Relaxed structures from a DFT study of these cases:
- P on Si's site with added H near the interface of SiO2 on Si(001) (model 3)
- P on Si's site near the interface of SiO2 on Si(001) (model 3)

They can include metastable forms and reference structures, such as a clean host or a free molecule. Learned potentials proposed many of the starting structures, and made any amorphous part.

A periodic cell (H6O69PSi132, charge +1), relaxed in r2SCAN:
208
Lattice="10.8886 0 0 0 10.8886 0 0.5359 0.1607 30.0152" pbc="T T T"
O 2.794 8.16 0.127
O 8.307 2.672 0.227
Si 4.378 4.088 0.634
Si 1.638 7.074 0.584
Si 3.914 9.284 0.589
Si 1.256 1.251 0.709
Si 7.428 7.332 0.728
Si 9.108 9.062 0.699
Si 7.227 1.542 0.757
Si 9.425 3.735 0.813
Si 2.784 5.378 1.826
Si 8.297 5.475 1.935
Si 0.057 8.17 1.934
Si 5.551 8.16 1.902
Si 2.805 10.876 1.942
Si 5.65 2.733 2.04
Si 8.268 10.798 2.06
Si 10.909 2.578 2.168
Si 4.19 6.715 3.227
Si 4.203 1.334 3.296
Si 1.463 4.046 3.297
Si 9.687 6.742 3.34
Si 1.427 9.516 3.313
Si 6.961 4.114 3.375
Si 6.811 9.512 3.369
Si 9.601 1.207 3.486
Si 2.814 8.091 4.598
Si 8.24 8.105 4.65
Si 2.822 2.679 4.652
Si 8.258 2.669 4.726
Si 0.125 5.377 4.704
Si 5.51 5.401 4.683
Si 5.496 10.864 4.727
Si 0.107 10.781 4.782
Si 1.469 1.315 6.04
Si 4.166 4.02 6.046
Si 1.483 6.75 6.032
Si 6.878 6.75 6.026
Si 4.136 9.448 6.019
Si 6.881 1.316 6.075
Si 9.646 4.006 6.056
Si 9.591 9.424 6.072
Si 10.989 2.637 7.416
Si 5.514 2.656 7.416
Si 2.808 5.376 7.414
Si 8.233 5.359 7.361
Si 5.508 8.097 7.384
Si 10.97 8.067 7.397
Si 2.79 10.811 7.382
Si 8.239 10.81 7.418
Si 4.159 1.262 8.739
Si 9.586 6.697 8.721
Si 1.423 9.461 8.741
Si 9.621 1.272 8.775
Si 1.443 3.999 8.774
Si 6.897 4.005 8.756
Si 4.168 6.737 8.777
Si 6.865 9.431 8.762
Si 2.825 2.622 10.102
Si 8.237 2.623 10.12
Si 10.895 5.327 10.088
Si 5.559 5.371 10.117
Si 8.242 8.046 10.092
Si 2.767 8.104 10.104
Si 5.479 10.772 10.104
Si 10.963 10.784 10.139
Si 6.873 1.212 11.433
Si 4.194 4.004 11.444
Si 1.336 6.731 11.381
Si 1.475 1.261 11.46
Si 9.575 3.972 11.517
Si 6.914 6.706 11.52
Si 4.136 9.427 11.503
Si 9.571 9.396 11.463
Si 2.739 5.398 12.647
Si 5.533 2.569 12.79
Si 10.997 2.611 12.79
Si 10.857 7.988 12.833
Si 5.528 8.061 12.839
Si 8.163 10.696 12.806
Si 2.793 10.8 12.874
Si 8.245 5.343 12.954
Si 9.577 1.201 14.012
Si 4.11 6.65 14.05
Si 1.474 4.056 14.055
Si 1.373 9.349 14.107
P 6.854 3.886 14.195
Si 4.192 1.28 14.252
Si 6.822 9.392 14.293
Si 9.594 6.689 14.422
Si 4.92 4.732 15.195
Si 3.137 3.054 15.38
Si 2.845 8.105 15.433
Si 10.866 10.695 15.404
Si 8.381 2.589 15.452
Si 0.317 5.37 15.615
Si 5.56 10.873 15.661
Si 8.089 8.014 15.766
O 1.081 0.815 16.099
Si 10.137 3.613 16.691
Si 3.998 9.574 16.838
Si 7.237 1.157 16.922
O 2.472 2.777 16.9
Si 1.955 6.593 16.939
Si 9.322 9.682 16.908
Si 0.986 2.07 17.124
Si 4.959 5.534 17.333
O 8.313 10.896 17.417
O 3.347 5.9 17.512
H 2.995 10.469 17.477
Si 6.795 7.114 17.618
H 9.674 3.957 18.047
O 6.795 2.115 18.165
O 1.145 7.231 18.194
O 10.026 9.003 18.22
O 5.271 4.304 18.348
Si 5.335 8.672 18.505
O 0.613 1.412 18.555
Si 6.487 3.467 19.014
O 9.657 6.469 18.997
Si 10.701 7.718 18.967
O 7.783 4.448 19.129
Si 8.111 6.047 19.323
O 5.823 10.034 19.274
O 4.661 7.692 19.641
Si 11.075 1.351 20.122
O 9.465 1.279 20.432
O 11.148 8.217 20.432
O 5.98 3.029 20.46
O 0.759 2.718 20.726
O 0.807 10.858 20.728
Si 5.682 10.512 20.823
O 7.909 6.372 20.901
O 4.633 0.833 20.988
O 3.359 3.109 20.986
O 7.132 0.152 21.252
Si 4.763 2.411 21.324
Si 4.622 7.763 21.266
O 1.683 5.086 21.43
Si 11.015 9.529 21.379
Si 8.688 0.372 21.557
Si 1.891 3.467 21.59
O 9.429 9.82 21.575
O 3.105 7.416 21.682
O 5.127 9.251 21.684
O 5.582 6.669 21.949
Si 7.075 6.153 22.279
Si 2.384 6.165 22.415
O 7.058 4.592 22.723
O 0.81 9.226 22.8
O 5.204 2.643 22.859
O 8.78 1.055 23.012
O 1.669 2.906 23.082
O 3.521 5.305 23.182
O 1.348 6.744 23.497
O 7.678 7.046 23.477
Si 6.251 3.559 23.689
H 2.124 3.295 23.837
Si 0.679 8.132 23.985
O 10.03 7.814 24.28
Si 8.121 1.21 24.48
O 7.23 2.565 24.497
O 5.409 4.449 24.747
Si 3.956 5.147 24.722
Si 8.616 7.264 24.777
O 7.23 10.779 24.859
O 2.798 4.183 25.334
O 1.385 8.693 25.305
O 4.014 6.6 25.402
O 9.343 1.4 25.517
O 8.764 5.834 25.537
O 5.475 8.82 25.712
O 8.007 8.393 25.769
Si 6.908 9.574 25.913
H 2.845 10.675 25.898
O 0.751 2.68 26.127
Si 4.558 7.697 26.461
Si 2.172 9.501 26.462
Si 10.158 2.223 26.635
Si 2.018 3.555 26.605
O 9.351 3.595 26.972
Si 8.949 5.169 27.002
O 3.284 8.476 27.087
O 3.064 2.595 27.369
O 5.204 4.17 27.438
O 6.919 10.234 27.393
O 1.587 4.786 27.547
O 5.399 6.856 27.576
O 1.113 9.987 27.586
O 5.337 1.454 27.733
O 7.557 5.31 27.801
O 10.129 6.01 27.754
O 10.349 1.197 27.883
Si 4.519 2.813 28.025
Si 5.985 5.438 28.109
Si 6.118 0.236 28.473
Si 0.554 5.5 28.557
Si 10.994 10.763 28.579
O 9.88 9.716 29.143
O 1.359 6.701 29.274
H 7.679 7.251 29.311
O 5.076 10.167 29.27
O 7.175 0.916 29.475
O 4.38 3.083 29.617
O 10.931 4.398 29.617
H 2.313 2.329 29.711
O 5.751 5.33 29.72
O 0.875 0.308 29.932

A periodic cell (H6O69PSi132, charge -1), relaxed in r2SCAN:
208
Lattice="10.8886 0 0 0 10.8886 0 0.5359 0.1607 30.0152" pbc="T T T"
O 2.821 8.184 0.163
O 8.328 2.695 0.258
Si 1.669 7.092 0.632
Si 3.94 9.305 0.649
Si 1.301 1.28 0.743
Si 4.415 4.104 0.658
Si 7.257 1.556 0.798
Si 7.467 7.37 0.798
Si 9.153 9.094 0.772
Si 9.442 3.762 0.855
Si 2.831 5.403 1.871
Si 2.84 0.022 1.996
Si 8.337 5.508 1.995
Si 0.103 8.199 1.995
Si 5.586 8.202 1.965
Si 5.688 2.765 2.082
Si 8.307 10.836 2.122
Si 0.05 2.604 2.199
Si 1.5 4.073 3.344
Si 4.232 6.755 3.289
Si 4.239 1.376 3.355
Si 6.996 4.154 3.432
Si 9.728 6.78 3.405
Si 1.467 9.556 3.378
Si 6.85 9.555 3.435
Si 9.638 1.255 3.548
Si 2.867 2.728 4.715
Si 5.566 5.462 4.748
Si 2.864 8.141 4.664
Si 8.29 8.156 4.711
Si 5.542 0.032 4.789
Si 8.304 2.724 4.788
Si 0.176 5.419 4.759
Si 0.153 10.835 4.844
Si 1.515 1.366 6.117
Si 6.927 1.378 6.14
Si 4.214 4.088 6.103
Si 9.697 4.06 6.126
Si 1.53 6.801 6.093
Si 6.94 6.816 6.108
Si 4.186 9.508 6.089
Si 9.637 9.479 6.138
Si 8.311 5.43 7.444
Si 0.155 2.706 7.491
Si 5.571 2.739 7.468
Si 2.867 5.445 7.476
Si 0.136 8.128 7.456
Si 5.569 8.175 7.458
Si 2.85 10.875 7.46
Si 8.294 10.878 7.479
Si 9.663 1.347 8.846
Si 4.214 1.367 8.8
Si 1.514 4.07 8.848
Si 6.956 4.081 8.822
Si 4.226 6.813 8.843
Si 9.676 6.766 8.818
Si 1.48 9.51 8.813
Si 6.921 9.524 8.844
Si 8.297 8.117 10.141
Si 2.899 2.714 10.188
Si 8.299 2.718 10.186
Si 5.607 5.447 10.172
Si 11.019 5.41 10.184
Si 2.845 8.177 10.182
Si 5.552 10.929 10.164
Si 11.024 10.859 10.18
Si 1.529 1.341 11.509
Si 6.892 1.393 11.544
Si 4.274 4.088 11.549
Si 1.508 6.763 11.527
Si 9.634 9.472 11.493
Si 4.188 9.592 11.522
Si 9.664 4.058 11.568
Si 6.951 6.79 11.561
Si 11.076 2.691 12.835
Si 10.956 8.072 12.822
Si 5.573 8.224 12.794
Si 8.226 10.82 12.784
Si 8.312 5.425 12.937
Si 2.925 5.455 12.878
Si 2.854 10.922 12.936
Si 5.583 2.743 12.96
Si 9.634 1.272 14.021
Si 1.426 9.43 14.124
Si 1.576 4.05 14.198
Si 4.266 6.923 14.188
Si 6.886 9.518 14.237
P 6.978 4.111 14.327
Si 9.655 6.782 14.34
Si 4.203 1.416 14.384
Si 8.405 2.629 15.418
Si 10.886 10.737 15.358
Si 2.816 8.188 15.502
Si 11.121 5.391 15.559
Si 5.764 5.822 15.591
Si 8.256 8.195 15.631
Si 3.044 2.989 15.742
Si 5.582 10.897 15.654
O 1.06 0.872 16.09
Si 10.082 3.651 16.707
Si 4.241 4.652 16.817
Si 7.265 1.162 16.869
Si 1.803 6.569 16.862
Si 4.006 9.633 16.876
Si 9.402 9.766 16.874
Si 0.796 2.018 17.2
O 2.306 2.634 17.225
Si 6.905 7.144 17.245
O 3.035 5.623 17.398
O 8.357 10.936 17.401
H 3.108 10.573 17.606
O 5.037 4.043 18.107
H 9.628 4.021 18.059
O 6.774 2.03 18.168
O 1.075 7.208 18.179
O 9.99 9.011 18.218
Si 5.381 8.544 18.375
O 11.175 1.254 18.539
Si 6.319 3.422 18.851
O 7.562 4.468 18.924
O 9.559 6.449 18.94
Si 10.619 7.686 18.921
Si 7.98 6.041 19.116
O 5.989 9.825 19.244
O 4.774 7.526 19.532
Si 10.904 1.246 20.122
O 5.838 3.112 20.351
O 11.05 8.124 20.423
O 9.316 1.183 20.504
O 0.655 2.602 20.697
O 7.721 6.342 20.715
Si 5.648 10.403 20.721
O 0.686 10.777 20.723
O 4.654 0.787 20.756
O 3.253 2.963 21.002
Si 4.569 7.67 21.134
Si 4.717 2.341 21.209
O 1.589 4.963 21.415
Si 10.927 9.432 21.363
O 7.027 10.902 21.382
O 3.044 7.26 21.489
O 4.921 9.204 21.547
Si 8.592 0.243 21.62
Si 1.783 3.343 21.571
O 9.343 9.697 21.613
O 5.523 6.687 21.987
Si 7.021 6.116 22.163
Si 2.334 6.074 22.325
O 6.991 4.553 22.621
O 5.216 2.525 22.744
O 0.776 9.168 22.77
O 8.766 0.927 23.068
O 1.542 2.821 23.08
O 3.473 5.245 23.125
O 1.346 6.702 23.433
O 7.734 6.952 23.359
Si 6.212 3.494 23.581
H 1.999 3.236 23.819
Si 0.67 8.075 23.95
O 10.029 7.754 24.276
O 7.218 2.552 24.423
Si 8.098 1.195 24.506
O 5.348 4.347 24.656
Si 3.93 5.109 24.659
Si 8.591 7.212 24.707
O 7.184 10.798 24.935
O 2.759 4.197 25.327
O 4.059 6.562 25.34
O 1.381 8.64 25.269
O 9.32 1.433 25.538
O 8.739 5.811 25.524
O 7.949 8.355 25.671
O 5.435 8.824 25.744
Si 6.883 9.549 25.938
H 2.851 10.598 25.894
O 0.766 2.681 26.172
Si 4.543 7.649 26.441
Si 2.15 9.435 26.448
Si 2.044 3.558 26.631
Si 10.162 2.228 26.659
O 9.363 3.606 26.994
Si 8.98 5.187 27.003
O 3.24 8.381 27.067
O 3.129 2.607 27.353
O 5.301 4.14 27.429
O 6.937 10.171 27.439
O 1.636 4.775 27.602
O 5.399 6.822 27.55
O 1.086 9.949 27.554
O 10.195 6.023 27.706
O 5.383 1.431 27.752
O 7.608 5.361 27.83
O 10.355 1.182 27.888
Si 4.582 2.807 28.033
Si 6.027 5.434 28.117
Si 6.159 0.216 28.515
Si 0.584 5.517 28.58
Si 11.031 10.762 28.592
O 9.928 9.741 29.207
O 1.384 6.713 29.312
O 5.101 10.174 29.315
H 7.717 7.289 29.378
O 7.218 0.915 29.504
O 4.435 3.101 29.617
O 10.908 4.431 29.624
O 5.776 5.343 29.72
H 2.368 2.395 29.78
O 0.988 0.34 29.88

A periodic cell (H6O69PSi132, charge -1), relaxed in r2SCAN:
208
Lattice="10.8886 0 0 0 10.8886 0 0.5359 0.1607 30.0152" pbc="T T T"
O 2.827 8.21 0.124
O 8.337 2.73 0.228
Si 4.405 4.127 0.633
Si 1.666 7.121 0.58
Si 3.945 9.332 0.611
Si 1.297 1.313 0.704
Si 9.154 9.121 0.735
Si 7.265 1.587 0.756
Si 9.449 3.801 0.82
Si 7.467 7.404 0.756
Si 2.827 5.436 1.835
Si 2.849 0.061 1.948
Si 0.111 8.233 1.945
Si 5.593 8.236 1.933
Si 5.696 2.796 2.041
Si 8.351 5.552 1.954
Si 8.318 10.873 2.081
Si 0.063 2.649 2.165
Si 4.24 6.785 3.248
Si 4.248 1.41 3.314
Si 1.509 4.115 3.317
Si 1.475 9.591 3.321
Si 7.011 4.194 3.372
Si 9.746 6.826 3.367
Si 6.862 9.595 3.399
Si 9.649 1.295 3.506
Si 2.873 8.184 4.615
Si 2.886 2.768 4.683
Si 8.316 2.78 4.74
Si 0.196 5.473 4.732
Si 5.593 5.494 4.699
Si 8.312 8.207 4.681
Si 5.557 0.075 4.757
Si 0.171 10.872 4.792
Si 4.193 9.544 6.042
Si 1.528 1.396 6.068
Si 6.937 1.446 6.095
Si 4.258 4.12 6.059
Si 9.705 4.117 6.08
Si 1.565 6.847 6.066
Si 6.966 6.849 6.056
Si 9.657 9.545 6.108
Si 8.317 0.092 7.438
Si 0.168 2.751 7.424
Si 2.941 5.492 7.434
Si 8.324 5.474 7.422
Si 0.161 8.182 7.422
Si 5.593 8.212 7.394
Si 2.87 10.919 7.428
Si 5.59 2.781 7.471
Si 1.584 4.077 8.737
Si 6.905 9.623 8.736
Si 4.222 1.395 8.799
Si 9.671 1.459 8.834
Si 6.978 4.133 8.831
Si 4.318 6.838 8.827
Si 9.699 6.822 8.777
Si 1.504 9.56 8.785
Si 8.282 8.254 10.02
Si 11.045 0.068 10.13
Si 0.232 5.419 10.051
Si 2.918 8.214 10.12
Si 5.572 0.069 10.168
Si 2.906 2.755 10.188
Si 5.678 5.48 10.249
Si 8.313 2.816 10.259
Si 1.588 6.773 11.395
Si 9.626 9.586 11.383
Si 1.53 1.369 11.531
Si 9.779 4.215 11.547
Si 7.085 6.925 11.536
Si 4.198 9.599 11.534
Si 6.865 1.438 11.583
Si 4.301 4.067 11.59
Si 10.808 7.929 12.535
Si 9.082 6.216 12.647
Si 5.589 8.217 12.828
Si 8.216 10.851 12.805
Si 11.053 2.73 12.87
Si 2.9 5.442 12.876
Si 2.736 10.811 12.97
Si 5.589 2.768 13.087
Si 9.552 1.361 14.088
Si 1.2 9.218 14.056
Si 4.283 6.847 14.205
Si 4.155 1.344 14.309
Si 1.546 4.053 14.253
Si 6.885 9.514 14.274
P 7.272 4.442 14.629
Si 8.976 6.068 14.93
Si 10.773 10.663 15.343
Si 2.708 8.085 15.479
Si 8.348 2.676 15.646
Si 3.048 2.893 15.724
Si 11.033 5.226 15.726
Si 5.728 5.728 15.749
Si 8.126 8.113 15.738
Si 5.516 10.872 15.661
O 1.055 0.653 16.098
Si 3.887 9.593 16.83
Si 10.153 3.437 16.933
Si 4.168 4.546 16.895
Si 1.733 6.482 16.918
Si 9.316 9.695 16.915
Si 7.188 1.104 16.951
Si 0.866 1.787 17.24
O 2.358 2.429 17.2
Si 6.755 7.15 17.363
O 2.959 5.524 17.456
O 8.272 10.857 17.462
H 3.004 10.539 17.561
O 4.949 3.943 18.199
O 1.044 7.173 18.231
O 6.699 1.945 18.271
H 9.808 3.791 18.331
O 9.967 8.981 18.253
Si 5.201 8.531 18.403
O 0.45 1.012 18.603
Si 6.273 3.367 18.909
O 7.51 4.431 18.909
O 9.502 6.41 18.921
Si 10.572 7.643 18.953
Si 7.923 6.006 19.129
O 5.825 9.816 19.249
O 4.559 7.547 19.566
Si 10.965 1.12 20.161
O 5.844 3.091 20.434
O 9.36 1.062 20.469
O 10.977 8.061 20.471
O 0.67 2.515 20.699
O 7.703 6.296 20.736
Si 5.608 10.362 20.756
O 4.645 0.762 20.865
O 0.723 10.687 20.857
O 3.252 2.94 21.052
Si 4.479 7.652 21.177
Si 4.713 2.322 21.284
O 7.045 10.806 21.326
O 1.56 4.909 21.438
Si 10.924 9.346 21.451
Si 8.593 0.192 21.613
Si 1.766 3.288 21.589
O 2.967 7.254 21.598
O 4.905 9.163 21.609
O 9.355 9.658 21.743
O 5.462 6.623 21.941
Si 6.967 6.089 22.164
Si 2.295 6.007 22.372
O 6.979 4.535 22.646
O 5.201 2.512 22.823
O 0.799 9.035 22.834
O 8.703 0.986 23.013
O 1.51 2.772 23.1
O 3.475 5.19 23.124
O 7.624 6.957 23.372
O 1.311 6.564 23.525
Si 6.21 3.493 23.627
H 1.976 3.192 23.83
Si 0.631 7.947 24.008
O 9.969 7.656 24.239
Si 8.098 1.203 24.485
O 7.219 2.562 24.48
O 5.362 4.372 24.693
Si 3.931 5.105 24.661
Si 8.521 7.18 24.698
O 7.202 10.79 24.902
O 2.768 4.189 25.328
O 4.042 6.576 25.313
O 1.272 8.495 25.371
O 9.348 1.417 25.492
O 8.649 5.776 25.514
O 7.942 8.347 25.672
O 5.433 8.838 25.713
H 2.763 10.51 25.74
Si 6.885 9.553 25.911
O 0.763 2.693 26.163
Si 4.547 7.659 26.409
Si 2.115 9.387 26.425
Si 10.159 2.224 26.627
Si 2.044 3.561 26.625
O 9.342 3.588 26.968
Si 8.955 5.167 26.984
O 3.253 8.392 27.053
O 3.12 2.604 27.352
O 5.286 4.155 27.419
O 6.942 10.19 27.407
O 5.42 6.832 27.506
O 1.649 4.79 27.585
O 10.189 6.014 27.645
O 1.124 9.978 27.561
O 5.388 1.451 27.726
O 10.35 1.184 27.86
O 7.61 5.341 27.857
Si 4.576 2.817 28.019
Si 6.023 5.445 28.099
Si 6.17 0.238 28.48
Si 0.581 5.541 28.535
Si 11.033 10.777 28.572
O 9.927 9.746 29.165
O 1.371 6.75 29.262
H 7.718 7.326 29.337
O 5.115 10.195 29.281
O 7.233 0.94 29.465
O 4.431 3.11 29.604
O 10.911 4.463 29.588
H 2.343 2.407 29.712
O 5.749 5.377 29.699
O 0.952 0.364 29.882

A periodic cell (H6O69PSi132, net moment 1 μB), relaxed in r2SCAN:
208
Lattice="10.8886 0 0 0 10.8886 0 0.5359 0.1607 30.0152" pbc="T T T"
O 2.822 8.186 0.157
O 8.329 2.698 0.251
Si 4.411 4.104 0.639
Si 1.667 7.094 0.613
Si 3.941 9.308 0.633
Si 1.297 1.281 0.724
Si 7.257 1.557 0.779
Si 9.443 3.768 0.838
Si 7.463 7.371 0.777
Si 9.151 9.095 0.753
Si 2.829 5.404 1.856
Si 2.84 0.027 1.98
Si 8.334 5.511 1.978
Si 0.102 8.201 1.978
Si 5.586 8.203 1.95
Si 5.686 2.766 2.064
Si 8.308 10.839 2.105
Si 0.052 2.61 2.184
Si 4.237 1.38 3.338
Si 1.498 4.08 3.33
Si 4.23 6.757 3.272
Si 6.993 4.156 3.413
Si 9.725 6.784 3.387
Si 1.466 9.561 3.359
Si 6.85 9.559 3.418
Si 9.639 1.259 3.529
Si 2.862 8.146 4.65
Si 2.865 2.733 4.703
Si 0.173 5.426 4.747
Si 5.565 5.463 4.735
Si 8.288 8.16 4.7
Si 5.542 0.035 4.776
Si 8.303 2.728 4.774
Si 0.153 10.84 4.829
Si 1.513 1.37 6.104
Si 6.925 1.382 6.126
Si 4.214 4.091 6.09
Si 9.694 4.068 6.113
Si 1.528 6.807 6.08
Si 6.938 6.818 6.094
Si 4.184 9.513 6.076
Si 9.637 9.487 6.124
Si 8.308 5.436 7.437
Si 0.136 8.136 7.45
Si 5.568 8.179 7.449
Si 0.153 2.71 7.482
Si 5.571 2.743 7.463
Si 2.865 5.45 7.467
Si 2.848 10.88 7.452
Si 8.292 10.884 7.471
Si 4.211 1.37 8.794
Si 9.662 1.351 8.839
Si 1.512 4.075 8.838
Si 6.953 4.088 8.817
Si 4.225 6.817 8.835
Si 9.674 6.773 8.809
Si 1.479 9.517 8.809
Si 6.918 9.531 8.834
Si 8.296 8.127 10.142
Si 2.893 2.719 10.189
Si 8.296 2.724 10.19
Si 11.02 5.418 10.182
Si 5.604 5.451 10.175
Si 2.844 8.181 10.183
Si 5.55 10.929 10.164
Si 11.024 10.866 10.184
Si 1.527 1.346 11.519
Si 6.894 1.392 11.546
Si 1.506 6.768 11.528
Si 9.633 9.479 11.497
Si 4.19 9.591 11.527
Si 4.268 4.095 11.553
Si 9.667 4.064 11.569
Si 6.95 6.797 11.561
Si 10.957 8.076 12.834
Si 5.577 8.228 12.812
Si 8.224 10.825 12.8
Si 11.074 2.699 12.854
Si 8.313 5.433 12.948
Si 2.918 5.457 12.892
Si 2.857 10.925 12.948
Si 5.583 2.751 12.975
Si 9.623 1.286 14.039
Si 1.429 9.431 14.134
Si 1.571 4.056 14.218
Si 4.272 6.915 14.199
P 6.975 4.124 14.338
Si 6.889 9.521 14.254
Si 4.207 1.416 14.399
Si 9.657 6.787 14.355
Si 10.888 10.745 15.375
Si 8.395 2.644 15.454
Si 2.818 8.185 15.518
Si 11.117 5.393 15.585
Si 5.766 5.807 15.617
Si 8.26 8.2 15.65
Si 5.58 10.895 15.675
Si 3.041 2.986 15.76
O 1.067 0.885 16.087
Si 10.085 3.652 16.738
Si 4.239 4.639 16.843
Si 7.259 1.16 16.897
Si 1.804 6.571 16.884
Si 4.002 9.632 16.894
Si 9.41 9.769 16.898
Si 0.799 2.012 17.22
O 2.306 2.634 17.242
Si 6.913 7.14 17.26
O 3.042 5.626 17.408
O 8.361 10.94 17.411
H 3.098 10.573 17.614
O 5.036 4.033 18.126
H 9.639 4.021 18.093
O 6.77 2.023 18.192
O 1.079 7.213 18.195
O 9.995 9.009 18.234
Si 5.379 8.541 18.389
O 11.174 1.228 18.54
Si 6.32 3.418 18.877
O 7.564 4.466 18.924
O 9.562 6.447 18.944
Si 10.623 7.685 18.945
Si 7.987 6.035 19.134
O 5.994 9.821 19.246
O 4.772 7.517 19.533
Si 10.91 1.233 20.131
O 5.843 3.113 20.373
O 11.051 8.12 20.444
O 9.322 1.171 20.504
O 0.665 2.596 20.68
O 7.723 6.337 20.724
Si 5.654 10.397 20.729
O 0.696 10.768 20.733
O 4.664 0.783 20.759
O 3.256 2.955 21.007
Si 4.564 7.662 21.14
Si 4.719 2.335 21.227
O 1.591 4.956 21.406
Si 10.937 9.43 21.386
O 7.037 10.888 21.383
O 3.039 7.256 21.485
O 4.922 9.196 21.545
Si 8.598 0.24 21.63
Si 1.784 3.337 21.569
O 9.354 9.698 21.636
O 5.519 6.675 21.983
Si 7.017 6.108 22.173
Si 2.332 6.066 22.322
O 6.992 4.546 22.626
O 5.218 2.515 22.76
O 0.792 9.164 22.787
O 8.764 0.944 23.067
O 1.531 2.814 23.073
O 3.476 5.24 23.118
O 1.346 6.69 23.432
O 7.72 6.953 23.365
Si 6.213 3.491 23.593
H 1.982 3.224 23.818
Si 0.671 8.059 23.958
O 10.025 7.741 24.262
O 7.219 2.553 24.44
Si 8.099 1.196 24.51
O 5.348 4.351 24.659
Si 3.928 5.11 24.654
Si 8.589 7.208 24.706
O 7.188 10.793 24.926
O 2.757 4.197 25.318
O 4.054 6.564 25.333
O 1.368 8.608 25.29
O 9.32 1.424 25.544
O 8.734 5.804 25.52
O 7.957 8.353 25.673
O 5.44 8.821 25.732
Si 6.888 9.545 25.928
H 2.838 10.587 25.865
O 0.765 2.68 26.164
Si 4.546 7.65 26.431
Si 2.151 9.428 26.443
Si 2.043 3.556 26.619
Si 10.164 2.227 26.656
O 9.366 3.603 26.996
Si 8.978 5.183 26.997
O 3.25 8.387 27.067
O 3.127 2.605 27.344
O 5.299 4.14 27.424
O 6.939 10.169 27.43
O 5.404 6.822 27.541
O 1.638 4.773 27.594
O 1.1 9.952 27.56
O 5.385 1.432 27.743
O 10.192 6.023 27.699
O 7.61 5.356 27.834
O 10.364 1.187 27.891
Si 4.58 2.805 28.02
Si 6.027 5.434 28.106
Si 6.161 0.217 28.498
Si 0.586 5.519 28.563
Si 11.033 10.761 28.584
O 9.925 9.738 29.192
O 1.385 6.717 29.298
O 5.104 10.177 29.305
H 7.713 7.293 29.359
O 7.22 0.913 29.493
O 4.431 3.097 29.608
O 10.916 4.439 29.619
O 5.771 5.346 29.712
H 2.357 2.387 29.751
O 0.973 0.33 29.892
